DFT results

cubic PdTl2Br6 [No. 225]
functional: r²SCAN+SOC
formation energy: -0.75 eV/atom